Compound & System & Method & Remark & Result \\
\hline
threefold-coordinated Si atom bonded to two Si and one O, close to the HfSiO$_4$/Si(001) interface & 0.6 Å into the Si from interface 2, the lower (001) face of Si against HfSiO4, total charge 0, reaction: Si-Cl + H2O → Si-OH + HCl & HSE & one path at one site in one model; the molecule starts bonded to another atom; more than one step, with one saddle converged; not checked against measurements & E$_a$,fwd 1.59 eV \\
an O vacancy near the interface of amorphous Al2O3 on amorphous SiO2 & 6.1 Å into the amorphous SiO2 from interface 1, total charge 0, reaction: among the atoms of Si-Si + HF, a step that breaks F-H and forms Si-H and Si-F & r²SCAN+rVV10 & one path at one site in one model; a more direct path may be much lower; may include a change elsewhere in the stack; the reactants have a lower arrangement; not checked against measurements & E$_a$,fwd 0.06 eV \\
a Ge dangling bond (backed by three Ge) near the interface of HfO2 on Ge(001) & 0.7 Å into the Ge from interface 2, the lower (001) face of Ge against HfO2, total charge 0, reaction: Ge-H + H′2 → Ge-H′ + HH′ & r²SCAN & one path at one site in one model; an end point may not be fully relaxed; more than one step, with one saddle converged; the path dips below its start; not checked against measurements & E$_a$,fwd 1.19 eV \\
Ge dangling bond with three Ge back-bonds in the near-interface region of Ge(001) covered by Al$_2$O$_3$ & 0.7 Å into the Ge from interface 1, the upper (001) face of Ge against Al2O3, total charge 0, reaction: Ge-H → bare Ge + H on a nearby anion & HSE & one path at one site in one model; not checked against measurements & E$_a$,fwd 0.06 eV; E$_{TS}$ − E$_{FS}$ 1.31 eV; reaction energy (negative = exothermic) -1.25 eV \\
As dangling bond (back-bonded to two Ga and one Al) near the Al$_2$O$_3$/As-terminated GaAs(001) interface & 1.0 Å into the GaAs from interface 2, the lower As-terminated (001) face of GaAs against Al2O3, total charge 0, reaction: As-H + H2O → As-OH + H2 & HISS & one path at one site in one model; more than one step, with one saddle converged; not checked against measurements & E$_a$,fwd 2.87 eV; E$_{TS}$ − E$_{FS}$ 3.05 eV \\
V_O defect in the interface region of SiO$_2$ on Si(001) & 0.1 Å into the Si from interface 1, total charge 0, reaction: Si-Si + HCl → Si-Cl + H-Si & RPBE & one path at one site in one model; not checked against measurements & E$_a$,fwd 1.17 eV; E$_{TS}$ − E$_{FS}$ 0.53 eV; reaction energy (negative = exothermic) 0.64 eV \\
near-interface O vacancy at Al$_2$O$_3$ on cation-terminated In$_{0.5}$Ga$_{0.5}$As(001) & 2.0 Å into the amorphous Al2O3 from interface 1, the upper cation-terminated (001) face of In0.5Ga0.5As against Al2O3, total charge +2, reaction: H in the O vacancy + H on a nearby anion → the vacancy + H2 & HISS & one path at one site in one model; not checked against measurements & E$_a$,fwd 1.72 eV; E$_{TS}$ − E$_{FS}$ 0.96 eV; reaction energy (negative = exothermic) 0.75 eV \\
a regular Si-O bond near the interface of SiO2 on the polar faces of Al0.25Ga0.75N & 1.6 Å into the amorphous SiO2 from interface 1, the metal face, (0001), of Al0.25Ga0.75N against SiO2, total charge 0, reaction: Si-O + HF → Si-F + H-O & RPBE & one path at one site in one model; may include a change elsewhere in the stack; not checked against measurements & E$_a$,fwd 1.69 eV; E$_{TS}$ − E$_{FS}$ 2.71 eV; reaction energy (negative = exothermic) -1.02 eV \\
an O vacancy near the interface of Si4O5N2 on Si(001) & 0.8 Å into the amorphous Si4O5N2 from interface 1, total charge 0, reaction: among the atoms of Si-Si + HF, a step that breaks F-H and forms Si-F and Si-H & HSE & one path at one site in one model; a more direct path may be much lower; an end point may not be fully relaxed; may include a change elsewhere in the stack; the climb out of an intermediate well exceeds this barrier; more than one step, with one saddle converged; not checked against measurements & E$_a$,fwd 0.11 eV \\
Si• dangling bond, back-bonded to C, C and O, near the SiO$_2$/3C-SiC(001) interface & 0.8 Å into the 3C-SiC from interface 2, total charge 0, reaction: Si• + H2 → Si-H + H & HSE & one path at one site in one model; this method missed its lab check & E$_a$,fwd 1.28 eV; E$_{TS}$ − E$_{FS}$ 0.14 eV; reaction energy (negative = exothermic) 1.14 eV \\
threefold-coordinated Si with back bonds to one Ge, one O and one Si near the interface of HfO$_2$/SiO$_2$ on Si-strained Si$_{0.5}$Ge$_{0.5}$(001) & 0.4 Å into the Si0.5Ge0.5 from interface 4, the lower (001) face of Si0.5Ge0.5 against SiO2, total charge 0, reaction: Si-H + HF → Si-F + H2 & r²SCAN+rVV10 & one path at one site in one model; not checked against measurements & E$_a$,fwd 1.61 eV; E$_{TS}$ − E$_{FS}$ 2.59 eV; reaction energy (negative = exothermic) -0.98 eV \\
O vacancy near the SiO$_2$/Si$_{0.5}$Ge$_{0.5}$(001) interface, Si$_{0.5}$Ge$_{0.5}$ coherently strained to Si & 2.0 Å into the amorphous SiO2 from interface 1, total charge 0, reaction: Si-Si + H2 → Si-H + H-Si & r²SCAN+rVV10 & one path at one site in one model; may include a change elsewhere in the stack; not checked against measurements & E$_a$,fwd 1.81 eV; E$_{TS}$ − E$_{FS}$ 2.32 eV; reaction energy (negative = exothermic) -0.50 eV \\